HfSi5C3Ge3 in #156 / MACE-MPA-0 (machine-learned potential) / ΔE_f: 0.07 eV atom⁻¹
Sc2GaAlO6 in P-6m2, -0.75% biaxial strain in the (10-10) plane / MACE-MPA-0 (machine-learned potential) / atomic volume: 10.9 Å^3/atom
ordered In0.5Ga0.5Se0.75Te0.25 in #156 / PET-OMat-S+D3(BJ) (machine-learned potential) / G_H: 14.60 GPa / Hill-averaged Young's modulus: 37.38 GPa / c11: 64.20 GPa / c12: 22.72 GPa / c13: 13.37 GPa / c33: 38.47 GPa
AlInO3 in #140 / DFT-r2SCAN / electron effective mass: 0.25 m₀
ordered Ga0.25Al0.75N in #215 / MS2 / atomic volume: 10.6 Å^3/atom
Pt2NiRu in #123 / DFT-PBE / magnetic moment per atom: 0.15 Bohr magnetons per atom
PbRbI2Br in #123, under an applied pressure of 1.5 GPa / PET-OMat-S (machine-learned potential) / relative enthalpy ΔH vs. the Pmmm polymorph: 13.46 meV per atom
Ni2SrAs2 in #139 / SCAN / average DOS within approximately ±0.2 eV of the Fermi level: 0.581 states/eV per atom
ScYO3 in #167 / DFT-r2SCAN / lowest optical phonon frequency at Γ (imaginary shown as negative): -172.6 cm⁻¹
Cu3Na3P2 in #47 / DFT-PBEsol / computed electronic band gap: 0.00 eV
gray Se / DFT-PBE (remark: without LO-TO splitting) / highest Γ-point phonon frequency: 230 cm⁻¹; vs experiment: highest zone-centre phonon = 29.5 meV (trigonal, A1 mode, Raman)
SnAl2MgO6 in #164, -3% biaxial strain parallel to (0001) / MACE-MPA-0+D3(BJ) (machine-learned potential) / strain energy: 25.09 meV per atom / average in-plane normal stress (+ tensile, − compressive): -13.05 GPa